Simulation summary

WCo4Au4 (Cm), on the lattice of WCo4Rh4 by r²SCAN -> average DOS within approximately ±0.2 eV of the Fermi level 0.693 states/eV per atom, spin polarization around the Fermi energy -0.68 %, largest atomic spin magnetic moment 1.875 μ_B